Crystal  Space group  System  Functional  ¹³C hyperfine A-tensor eigenvalue closest to zero [MHz]  ¹³C hyperfine principal value A$_{2}$ (intermediate in magnitude) [MHz]  Principal ¹³C hyperfine coupling constant of largest magnitude [MHz]  Core-polarization contribution to the ¹³C isotropic hyperfine coupling constant [MHz]
3C-SiC  F-43m  Mg on Si's site, 3C polytype, charge -1, spin 1/2, about C3v symmetry, nucleus: C with 4 Si at 1.88 to 1.89 Å, 2.89 Å from the atom with the most spin, mean of 3 alike  HSE06  8.07  8.32  25.3  -6.07
C  Fd-3m  S on C's site next to S on C's site, charge -1, spin 1/2, about Cs symmetry, nucleus: C with 2 C at 1.48 Å and 2 S at 1.66 to 1.92 Å, 1.66 Å from the atom with the most spin, mean of 2 alike  HSE06  10.8  11.1  44.9  -12.3